1. orthorhombic zirconium titanium nitride (Zr2Ti3N5) (Immm), (010)-oriented surface, 8.8 Å film: HISS (remark: doubtful: it includes the strain energy of another functional's geometry) specific surface energy 1.6 J m-2
2. monoclinic platinum nickel antimonide (PtNiSb4) (P2/m), (110)-oriented surface, 6.3 Å film: DFT-r2SCAN E_vac − E_CBM 4.5 eV
3. monoclinic YClBr2 (C2/m), ultrathin sheet, 1 layer: DFT (LDA) E_vac − E_CBM 3.9 eV
4. rhombohedral Ba-Pt-Al compound Ba2PtAl2 (R-3m), (11-20)-oriented surface, 6.4 Å film: DFT-PBEsol specific surface energy 0.7 J m-2